DFT results

[PBE0-D3(BJ)//ωB97X-D3(BJ)] H-loss channel forming GeH₂Br⁻ in DEA to gaseous GeH₃Br (remark: not checked against measurements): thermodynamic energy threshold E_thr at 0 K = 1.01 eV
[r2SCAN-D4//ωB97X-D3(BJ)] gas-phase DEA reaction InCl₂(OH₂) + e⁻ → InCl(OH₂) + Cl⁻ (remark: not checked against measurements): thermodynamic energy threshold E_thr at 0 K = -1.26 eV
[CCSD(T)//ωB97X-D3(BJ)] the gas-phase dissociative ionization e⁻ + AlMe(tBu) → AlMe⁺ + tBu + 2 e⁻ (remark: not checked against measurements): thermodynamic energy threshold E_thr at 0 K = 9.18 eV
[ωB97M-V//ωB97X-D3(BJ)] appearance of F⁺ from gaseous WH₂F under electron impact (co-products: WH₂ + 2 e⁻) (remark: not checked against measurements): thermodynamic energy threshold E_thr at 0 K = 23.30 eV